DFT results

formula	symmetry	system	method	result
hexagonal ScAsSe2S	P63/m	carriers: electrons	HSE06 with spin-orbit coupling where it matters, over all directions	electron effective mass 0.55 electron masses
rhombohedral Ba6LaY(BO3)6	R-3	-	HSE06	calculated band gap 6.36 eV
HgZnAs4	P41	temperature: 600, bands: hse06, carriers: electrons, doping: 19	r2SCAN's bands fitted to HSE06's (with spin-orbit coupling)	band gap of the bands used, in HSE06 with spin-orbit coupling 1.08 eV
orthorhombic Ca2AgAuO4	Cmce	-	r2SCAN	volume 13.7 Å³ per atom
tetragonal CaLa2Te4	I-42d	-	strained cells' stresses (r2SCAN+rVV10)	longitudinal modulus, as AMSET was given it 82 GPa
tetragonal zinc silicon arsenide	P-4m2	-	r2SCAN+rVV10	bulk modulus 80 GPa
rhombohedral yttrium(III) iodide	R-3c	-	r2SCAN	magnetic moment 0.00 μB per atom
monoclinic Hf2TiNb3O9N3	P21	-	HSE06, of the electrons alone, at long wavelengths	refractive index 2.560; birefringence 0.122
ZnAlON	Pca21	-	Boltzmann equation in the hybrid HSE06	share of the lattice thermal conductivity that is tunnelling between modes at 300 K by the Boltzmann equation in HSE06 0.79 %; ratio of the best direction's lattice thermal conductivity to the worst's at 300 K by the Boltzmann equation in HSE06 1.31; lattice thermal conductivity in its worst direction at 300 K by the Boltzmann equation in HSE06 24.74 W/(m K); mean width of the phonons, as a share of their frequency, at 300 K by the Boltzmann equation in HSE06 0.82 %; mean lattice thermal conductivity at 300 K by the Boltzmann equation in HSE06 28.61 W/(m K); mean lattice thermal conductivity in HSE06 at 300 K in grains of 20 nm 5.2 W/(m K)
tetragonal ZnGa2GeP4	I-42m	-	HSE06	calculated band gap 2.04 eV
tetragonal Na5Mg3SbN	P4mm	wavelength: 800, thickness: 10	r2SCAN, from the optical spectrum	plasma energy of the free electrons 3.25 eV
rhombohedral KInS2	R-3m	-	r2SCAN+rVV10	density 3.83 g/cm³; energy above competing phases 10 meV/atom; cohesive energy 3.58 eV/atom